First-principles data

rVV10 run on C2N4O4S3 in No. 15, biaxially strained by -1% in the (001) plane finished: hole mass (harmonic mean over directions) = 3.806 m_e, energy relative to the unstrained cell = 0.304 meV/atom, mean in-plane stress, positive in tension = -0.338 GPa
PBEsol+D3(BJ) run on C2H6N4Se2 in No. 14 finished: hole mass (harmonic mean over directions) = 1.364 m_e